According to r2SCAN+SOC, negative charge carriers (e⁻) in Zn4B6O13 (I-43m) has a Seebeck coefficient at 600 K (doping 1e+18 per cm³) of -526 μV/K, a Seebeck coefficient at 600 K (doping 1e+19 per cm³) of -330 μV/K, a Seebeck coefficient at 600 K (doping 1e+20 per cm³) of -150 μV/K and a Seebeck coefficient at 600 K (doping 1e+21 per cm³) of -39 μV/K.